DFT results

According to DFT (LDA), WTiC<sub>2</sub> (space group R-3m) has a D(E) averaged from about 0.4 eV below to about 0.4 eV above E<sub>F</sub> of 0.345 states/eV per atom. According to PBE+D3(BJ), 3R-NbS<sub>2</sub> has a D(E) averaged from about 0.2 eV below to about 0.2 eV above E<sub>F</sub> of 0.858 states/eV per atom and a mean magnitude of the group velocity on the Fermi surface of 2.486 10⁵ m/s. According to PBE+D3(BJ), a sheet of MoSeTe (space group R3m) (2-layer-thick film) (remark: doubtful) has an ionization energy of 5.46 eV. According to DFT-PBE, TiGeSi (space group C2/c) has a D(E) averaged from about 0.2 eV below to about 0.2 eV above E<sub>F</sub> of 0.370 states/eV per atom. At the DFT (r2SCAN) level, ScYAlN<sub>3</sub> (space group Cc) shows an enthalpy of formation of -1.75 eV atom⁻¹. At the r²SCAN+D3(BJ) level, the (110) surface of TaNbC<sub>2</sub> (space group P4/mmm) (8.9 Å thick film) shows a calculated band-gap energy of 0.00 eV. According to optB86b-vdW, the (10-10) surface of ZrTi (space group P-3m1) (5.3 Å film) (remark: doubtful: it includes the strain energy of another functional's geometry) has a surface formation energy of 1.92 J m⁻². According to PET-OMat-S (machine-learned potential), the (010) surface of La<sub>2</sub>PtAu (space group Amm2) (3.9 Å thick film) has a surface formation energy of 0.76 J m⁻². According to DFT-PBEsol, BaSrHf2O6 (space group Imm2, no. 44) has an enthalpy of formation of -3.42 eV atom⁻¹. According to SevenNet-0 (machine-learned potential), Te2TiO6 (space group P21/c) has a VRH shear modulus G of 12.30 GPa, an E<sub>VRH</sub> of 30.28 GPa, a highest phonon frequency at q = 0 for the cell used in the calculation of 738.2 cm⁻¹, a Poisson's ratio (Hill) of 0.231, a longitudinal wave velocity of the polycrystalline aggregate of 2.897 km s⁻¹ and an isotropic aggregate V<sub>S</sub> of 1.714 km s⁻¹. Experiment gives Al0.2Ga0.8As (alloy, F-43m) a band gap of 1.76 eV (film, low temperature, -400 mV bias, photocurrent onset). According to hybrid DFT (HSE06), a neutral As monovacancy (site 3 of 5) in Ga<sub>4</sub>AlAs<sub>5</sub> (space group Cm) (simulation box of 30 atoms) has a calculated widest gap in the density of states around E<sub>F</sub> of 0.888 eV, a calculated energy gap between occupied and unoccupied states of 0.020 eV, a total spin moment m<sub>s</sub> of the cell of 1 Bohr magnetons and a maximum local spin moment of 0.163 Bohr magnetons. At the MACE-MPA-0 (machine-learned potential) level, a substitutional Hg impurity at the Ga site (site 1 of 2) in In<sub>3</sub>Ga<sub>2</sub>AlN<sub>6</sub> (space group Cm) (site fraction 1/6) shows a substitution energy E<sub>sub</sub> of 3.87 eV. According to DFT-PBE, a neutral Mg vacancy in YMgBiSb (space group P4/nmm) (32-atom cell) has a mean outward displacement of first-shell atoms from the defect site of -0.095 Å and a maximum atomic displacement in the host lattice of 0.178 Å. According to DFT (r2SCAN), the (001) surface of TiMoN<sub>2</sub>O<sub>2</sub> (space group C2/m) (6.3 Å thick film) (remark: doubtful: it includes the strain energy of another functional's geometry) has a surface formation energy of 0.69 J m⁻². At the DFT-PBE level, MgTaVO<sub>6</sub> (space group Amm2) (remark: doubtful: the cell isn't fully relaxed) shows a V/N of 16.1 Å³/atom. At the DFT (r2SCAN) level, the (100) surface of D022 TiAl<sub>3</sub> (7.6 Å thick film) shows a workfunction of 4.43 eV. At the PBE+SOC level, the (111) surface of Ag3Pt (space group Pm-3m) (4.6 Å film) (remark: doubtful) shows a D(E) averaged from about 0.2 eV below to about 0.2 eV above E<sub>F</sub> of 0.464 states/eV per atom. At the DFT-PBEsol level, Ta<sub>2</sub>CN (space group Imm2) shows a unit cell dimension a of 2.977 Å, a unit cell dimension b of 11.42 Å, a c-axis lattice parameter of 5.144 Å, a density of 14.73 g/cc, an average distance from each atom to its closest neighbor of 2.227 Å and a closest atom–atom distance of 2.224 Å. According to PET-OMAD-S (machine-learned potential), the (010) surface of NbWMo (space group Fmm2) (11.2 Å thick film) has a surface formation energy of 2.91 J m⁻². At the DFT (LDA) level, Sn substituting for Bi in LuBiAl2O6 (space group R3) (1 in 4) (remark: doubtful: it includes the strain energy of another functional's geometry) shows a substitution energy E<sub>sub</sub> of 0.43 eV. According to DFT (LDA), Ga substituting for Ge (site 4 of 4) in GeSi2 (space group Cm) (1 in 12) has a calculated widest gap in the density of states around E<sub>F</sub> of 0.253 eV and a calculated energy gap between occupied and unoccupied states of 0.000 eV. At the DFT-PBEsol level, a sheet of Sn2Ge2S4Te3Se (remark: doubtful: the cell and its end members may not have kept one structure) shows a mixing enthalpy ΔH<sub>mix</sub> with respect to SnGeS<sub>2</sub>Se<sub>2</sub> and SnGeS<sub>2</sub>Te<sub>2</sub> in the same 2D structure of 9.543 meV per atom. According to PBEsol+D3(BJ), RbAgIn<sub>2</sub>Br<sub>8</sub> (space group P-1) has a calculated band-gap energy of 0.86 eV. At the HSE06@PBE level, the (11-20) surface of GaBP<sub>2</sub> (space group P3m1) (7.1 Å thick film) shows an ionization energy of 5.56 eV.